First-principles data

Formula, Theory, Hole barrier from Na3OCl into BaTiO3 [eV], Electron barrier from BaTiO3 into Na3OCl [eV]
Pm-3m Na3OCl (100) on a P4mm BaTiO3 (100) substrate, r²SCAN+rVV10 with HSE06 band edges, -0.460, -0.0836